## monoclinic SnNbO<sub>3</sub>Cl in #9
r2SCAN results
density: 4.69 g/cc
formation energy ΔE<sub>cp</sub> relative to the most competing phases: 93 meV atom⁻¹
atomization energy per atom: 5.36 eV atom⁻¹

## trigonal HfZrS in #164
r2SCAN results
density: 8.39 g/cc
atomization energy per atom: 6.20 eV atom⁻¹
DOS at E<sub>F</sub>: 0.356 per eV per atom

## BaPd3Al2 in P6/mmm
r2SCAN results
density: 7.31 g/cc
atomization energy per atom: 4.39 eV atom⁻¹
DOS at E<sub>F</sub>: 0.268 per eV per atom

## cubic Cs<sub>2</sub>RbYF<sub>6</sub> in #225
r2SCAN results
density: 4.09 g/cc
formation energy ΔE<sub>cp</sub> relative to the most competing phases: 11 meV atom⁻¹
atomization energy per atom: 4.72 eV atom⁻¹

## monoclinic Cd<sub>2</sub>O(SO<sub>4</sub>) in #12
r2SCAN+D4 results
density: 4.66 g/cc
formation energy ΔE<sub>cp</sub> relative to the most competing phases: 52 meV atom⁻¹

## LiLaF4 in I41/a
r2SCAN results
density: 4.48 g/cc
formation energy ΔE<sub>cp</sub> relative to the most competing phases: 43 meV atom⁻¹
atomization energy per atom: 5.52 eV atom⁻¹

## cubic CsSnI<sub>3</sub>
r2SCAN results
density: 4.36 g/cc
formation energy ΔE<sub>cp</sub> relative to the most competing phases: 14 meV atom⁻¹
atomization energy per atom: 2.60 eV atom⁻¹

## trigonal KBH<sub>4</sub> in #156
r2SCAN+rVV10 results
density: 1.30 g/cc
formation energy ΔE<sub>cp</sub> relative to the most competing phases: 27 meV atom⁻¹
atomization energy per atom: 3.20 eV atom⁻¹
expt.: KBH4 (Fm-3m): density 1.177 g/cm³

## monoclinic ClO<sub>2</sub>F<sub>7</sub> in #5
r2SCAN+rVV10 results
density: 2.42 g/cc
formation energy ΔE<sub>cp</sub> relative to the most competing phases: 8 meV atom⁻¹
atomization energy per atom: 1.80 eV atom⁻¹

## LiMgZnAl in F-43m
PBEsol results
density: 3.05 g/cc
DOS at E<sub>F</sub>: 0.30 per eV per atom

## rhombohedral NaScTe<sub>2</sub> in #166
r2SCAN+rVV10 results
density: 4.72 g/cc
formation energy ΔE<sub>cp</sub> relative to the most competing phases: -95 meV atom⁻¹
atomization energy per atom: 4.00 eV atom⁻¹

## SnIBr in Pnma
r2SCAN+rVV10 results
density: 5.27 g/cc
formation energy ΔE<sub>cp</sub> relative to the most competing phases: -12 meV atom⁻¹
atomization energy per atom: 2.82 eV atom⁻¹

## rhombohedral TlBiF<sub>6</sub> in #148
r2SCAN results
density: 6.61 g/cc
formation energy ΔE<sub>cp</sub> relative to the most competing phases: 226 meV atom⁻¹
atomization energy per atom: 3.30 eV atom⁻¹

## cubic MgIn<sub>2</sub>S<sub>4</sub> in #227
r2SCAN results
density: 4.03 g/cc
formation energy ΔE<sub>cp</sub> relative to the most competing phases: -10 meV atom⁻¹
atomization energy per atom: 3.66 eV atom⁻¹
expt.: density 4.132 g/cm³ (spinel, X-ray density)

## monoclinic AsTeCl in #12
rev-vdW-DF2 results
density: 4.91 g/cc
formation energy ΔE<sub>cp</sub> relative to the most competing phases: 42 meV atom⁻¹

## CsCl-type LiHg in #221
r2SCAN+rVV10 results
density: 9.88 g/cc
formation energy ΔE<sub>cp</sub> relative to the most competing phases: -41 meV atom⁻¹
atomization energy per atom: 1.56 eV atom⁻¹
DOS at E<sub>F</sub>: 0.28 per eV per atom

## SrHg2Sn2 in I4/mmm
r2SCAN results
density: 8.46 g/cc
formation energy ΔE<sub>cp</sub> relative to the most competing phases: 69 meV atom⁻¹
atomization energy per atom: 2.18 eV atom⁻¹
DOS at E<sub>F</sub>: 0.26 per eV per atom

## rhombohedral NiPtTe<sub>2</sub> in #160
r2SCAN+rVV10 results
density: 9.90 g/cc
formation energy ΔE<sub>cp</sub> relative to the most competing phases: 79 meV atom⁻¹
atomization energy per atom: 4.25 eV atom⁻¹
DOS at E<sub>F</sub>: 0.48 per eV per atom

## orthorhombic NbCrP in #62
r2SCAN results
density: 7.14 g/cc
formation energy ΔE<sub>cp</sub> relative to the most competing phases: -25 meV atom⁻¹
atomization energy per atom: 5.20 eV atom⁻¹
DOS at E<sub>F</sub>: 0.36 per eV per atom

## tetragonal CaMg<sub>2</sub>Cu<sub>2</sub> in #123
r2SCAN results
density: 3.50 g/cc
formation energy ΔE<sub>cp</sub> relative to the most competing phases: 74 meV atom⁻¹
atomization energy per atom: 2.71 eV atom⁻¹
DOS at E<sub>F</sub>: 0.47 per eV per atom

## RaMg in Pm-3m
PBEsol results
density: 4.88 g/cc
DOS at E<sub>F</sub>: 0.70 per eV per atom

## cubic TiNbRe<sub>2</sub> in #225
r2SCAN results
density: 13.65 g/cc
atomization energy per atom: 6.99 eV atom⁻¹
DOS at E<sub>F</sub>: 0.49 per eV per atom

## monoclinic Ti<sub>4</sub>Pd<sub>3</sub>Si<sub>4</sub> in #6
r2SCAN results
density: 6.06 g/cc
formation energy ΔE<sub>cp</sub> relative to the most competing phases: 151 meV atom⁻¹
atomization energy per atom: 5.22 eV atom⁻¹
DOS at E<sub>F</sub>: 0.38 per eV per atom

## cubic Cs<sub>2</sub>CrCl<sub>6</sub> in #225
r2SCAN+rVV10 results
density: 3.43 g/cc
formation energy ΔE<sub>cp</sub> relative to the most competing phases: 31 meV atom⁻¹
atomization energy per atom: 3.29 eV atom⁻¹

## orthorhombic MgCuP in #62
r2SCAN+rVV10 results
density: 4.52 g/cc
atomization energy per atom: 3.68 eV atom⁻¹

## Ra3GeO in Pnma
r2SCAN+rVV10 results
density: 7.57 g/cc
formation energy ΔE<sub>cp</sub> relative to the most competing phases: -25 meV atom⁻¹
atomization energy per atom: 3.75 eV atom⁻¹

## tetragonal Li<sub>3</sub>In in #123
r2SCAN results
density: 3.02 g/cc
formation energy ΔE<sub>cp</sub> relative to the most competing phases: 41 meV atom⁻¹
atomization energy per atom: 2.03 eV atom⁻¹
DOS at E<sub>F</sub>: 0.32 per eV per atom

## trigonal RaGa<sub>2</sub>H in #156
r2SCAN+rVV10 results
density: 6.69 g/cc
formation energy ΔE<sub>cp</sub> relative to the most competing phases: 77 meV atom⁻¹
atomization energy per atom: 2.93 eV atom⁻¹
DOS at E<sub>F</sub>: 0.06 per eV per atom

## 3R-AgInO<sub>2</sub>
r2SCAN+rVV10 results
density: 7.25 g/cc
formation energy ΔE<sub>cp</sub> relative to the most competing phases: -21 meV atom⁻¹
atomization energy per atom: 4.15 eV atom⁻¹

## trigonal Li<sub>2</sub>ZrP<sub>2</sub> in #164
r2SCAN+rVV10 results
density: 3.28 g/cc
atomization energy per atom: 4.35 eV atom⁻¹
DOS at E<sub>F</sub>: 0.037 per eV per atom

## PtSnS in R3
r2SCAN+rVV10 results
density: 9.94 g/cc
formation energy ΔE<sub>cp</sub> relative to the most competing phases: -118 meV atom⁻¹
atomization energy per atom: 4.90 eV atom⁻¹
expt.: PtSnS (orthorhombic): density 10.06 g/cm³ (X-ray density)

## monoclinic InSb<sub>2</sub>Se<sub>4</sub>Br in #12
r2SCAN+rVV10 results
density: 5.65 g/cc
formation energy ΔE<sub>cp</sub> relative to the most competing phases: -8 meV atom⁻¹
atomization energy per atom: 3.07 eV atom⁻¹